Compound & Space group & Method & Result \\
\hline
orthorhombic Be$_2$GeON$_2$ & Cmc2$_1$, #36 & DFT-r2SCAN & mean atomic volume 8.5 Å³/atom \\
trigonal Zr$_2$SbON$_3$ & P-3m1, #164 & diffusion Monte Carlo on cohesion (with LDA's fixed nodes) & DMC atomization energy per atom 5.90 eV/atom \\